Computed values

Formula; System; Functional; Remark; ⁶⁹Ga quadrupole coupling constant [MHz]; EFG asymmetry parameter η; Voronoi spin population of the atom [electrons]; Site-projected net spin of s character (PAW sphere) [electrons]; PAW-sphere p spin population of the atom [electrons]; d-orbital spin population in the atom's PAW sphere [electrons]
wurtzite GaN; Sb_N, charge +2, spin 1, about C1 symmetry, nucleus: Ga with 3 N at 1.91 Å and 1 Sb at 2.55 Å, 2.55 Å from the atom with the most spin; hybrid DFT (HSE06); the ground state is unsure; 59.3; 0.04; 0.071; -0.009; 0.022; 0.025